Calculated properties

Calculations on the (0001) face of Li$_{2}$CuAs in P6$_{3}$/mmc (sites: 1) with RPA, on RPBE's structures yield an adsorption energy ΔE$_{ads}$ of H at the random-phase approximation (RPA) level of 0.24 eV. Calculations on the (111) face of fluorite-type PtGa$_{2}$ in Fm-3m (sites: 2) with RPA, on RPBE's structures yield an adsorption energy ΔE$_{ads}$ of H at the random-phase approximation (RPA) level of 0.01 eV, a CO adsorption energy (RPA) of -0.29 eV and an atomic hydrogen adsorption energy minus CO adsorption energy within the random-phase approximation (RPA) of 0.30 eV.